Computed values

We ran hybrid DFT (HSE06) on monoclinic MgLiCl2Br(001) (P2_1/m) (slab thickness = 9.0 Å) and found that its calculated E_gap is 5.9 eV.